{"compound": "barium cadmium bismuth fluoride (BaCdBiF)", "space_group": "P4/nmm", "system": "+2% [001] uniaxial strain, lateral dimensions fixed", "method": "GGA-PBE", "energy difference ΔE with respect to the unstrained lattice [meV per atom]": 1.305, "uniaxial stress σ (positive in tension) [GPa]": 0.745}
{"compound": "intermetallic MoCo2Al", "space_group": "Fm-3m", "method": "DFT-LDA", "magnetization M [μB per atom]": 0.46}
{"compound": "intermetallic SrSnPb2", "space_group": "P4/mmm", "system": "at 0.5 gigapascals", "method": "r2SCAN+D3(BJ)", "remark": "doubtful", "density of states N(E) averaged over approximately EF ± 0.2 eV [states/eV per atom]": 0.379, "mean Fermi velocity ⟨vF⟩ [10⁵ m/s]": 4.975}
{"compound": "BiSbSe3", "system": "sheet, +4.8% biaxial strain in its plane", "method": "r2SCAN meta-GGA", "energy difference ΔE with respect to the unstrained lattice [meV per atom]": 34.97, "mean normal membrane stress (tension positive) [N/m]": 3.718}